{"formula": "clean TiN(100)", "case": "reaction MoF6 → MoF5* + F* at a full inhibitor layer of 3-hexyne (bound by hexyne → C6H9* + ½ H2; 2.8 per nm²), less one molecule per cell,, 1.78 nm² supercell, gas pressure 10 Pa", "xc": "transition-state theory on rev-vdW-DF2//r²SCAN+rVV10", "remark": "not checked against measurements; an unconfirmed saddle; its electronic state is in doubt; with estimated vibrations", "Arrhenius parameter E_a for the rate constant from the adsorbed state at 400 °C [eV]": 0.52, "decadic logarithm of the rate coefficient in s⁻¹ for reaction out of the adsorbed state at 400 °C": 9.3, "common logarithm of the rate coefficient for the reverse process (per second) at 400 °C": -1.7, "log10 of the reactive uptake coefficient at 400 °C": 0.0}